DFT results

formula; space group; theory; remark; theoretical energy gap [eV]
CaTe2; Pa-3; HSE06 hybrid DFT; -; 2.60
ScPt2In2; P63/mmc; r2SCAN meta-GGA; -; 0.00
CaV2O6; C2/m; r2SCAN meta-GGA; -; 3.08
KNaLiP7; P-1; HSE06 hybrid DFT; -; 2.73
BiAs3O6; P4332; HSE06 hybrid DFT; -; 4.68
BaAgBiSe3; P21/m; HSE06 hybrid DFT; -; 1.58
Zn2Pt3O8; P4332; r2SCAN meta-GGA; -; 1.15
SmTm9Bi2Pt2Sn7Ge2SiO42; C2/m; HSE06 hybrid DFT; 4f levels left out; 4.59